Computed values

orthorhombic Ru₄Si₃Ge₃ (C222) by HSE (remark: doubtful: it includes the strain energy of another functional's geometry) -> mixing energy relative to Ru₂Ge₃ and Ru₂Si₃ in the P4̄c2 structure 24.01 meV/atom